RPBE run on monoclinic CoGe (C2/m), (31-1) surface finished: DFT (RPBE) adsorption energy for H* = -0.15 eV
hybrid DFT (HSE06) run on ZnWN2 (R3m) finished: theoretical E_g (direct) = 2.50 eV, theoretical band gap with SOC = 0.36 eV
hybrid DFT (HSE06) run on AcInO3 (Pnma) finished: theoretical E_g (direct) = 3.92 eV, theoretical band gap with SOC = 3.92 eV
DFT (r2SCAN) run on (11-1) BiCu16Zn8Si7Te31I surface (Cm) finished: surface energy = 0.34 J/m2